Calculated properties

compound; symmetry; case; functional; ΔE vs. the undeformed cell [meV/atom]; direction-averaged in-plane stress σ_ip (positive for tension) [GPa]
monoclinic SnGe₆Pb; Pm; under biaxial strain of +1% in the (100) plane; MACE-MPA-0 (machine-learned potential); 1.672; 0.977
alpha-WSnO₄; -; under biaxial strain of +1.2% in the (010) plane; CHGNet 0.3.0 (machine-learned potential); 1.918; 1.720